Within HSE06+D3(BJ), a Se vacancy with added 2 F near the interface of amorphous Al2O3 on monolayer WSe2 (1.6 Å into the monolayer WSe2 from interface 1) (remark: one site in one model; includes a wider rearrangement of the stack; not checked against measurements) is found to have a binding energy (positive if bound) relative to 2 separate atoms of interstitial F 0.1 Å into the amorphous Al2O3 (Fermi level at the VBM of monolayer WSe2) of 2.23 eV and a binding energy (positive if bound) relative to 2 separate atoms of interstitial F 0.1 Å into the amorphous Al2O3 (Fermi level at mid-gap of monolayer WSe2) of 0.48 eV.